Crystal; Symmetry; Case; Functional; Energy difference ΔE with respect to the unstrained lattice [meV atom⁻¹]; avg. in-plane stress (+ = tension) [GPa]
D022-TiGa3; I4/mmm; +1.6% biaxial strain in the (100) plane, other dimensions held; PET-OMat-S (machine-learned potential); 4.671; 3.040